formula & method & fraction of atoms intermixed into the seed by exchange [%] \\
\hline
Pd on Pd(100), at 325 K and 0.003 ML/s & PBE hop and exchange barriers with kinetic Monte Carlo & 0.0 \\
Au deposited at 350 K and 0.1 ML/s on Pd(100) under +2% strain & PBE hop and exchange barriers with kinetic Monte Carlo & 0.2 \\
Ag on Ag(100), at 285 K and 0.1 ML/s & PBE hop and exchange barriers with kinetic Monte Carlo & 0.0 \\
aluminum homoepitaxy on the (100) surface at a growth temperature of 280 K and a growth rate of 0.5 ML/s & PBE hop and exchange barriers with kinetic Monte Carlo & 0.0 \\
rhodium homoepitaxy on the (100) surface at a growth temperature of 750 K and a growth rate of 60 ML/s & PBE hop and exchange barriers with kinetic Monte Carlo & 0.0 \\